First-principles data

At the rev-vdW-DF2 level, the band of the symmetric C-H stretch of CH3 bonded to N (3 modes per cell) at the reacting site after the step Hf(NEtMe)4 → Hf(NEtMe)3* + NEtMe* on bare β-Si3N4(0001) (1.5 nm² cell) (remark: the product may have lower forms) shows an average bond length for the stretching mode of 1.107 Å.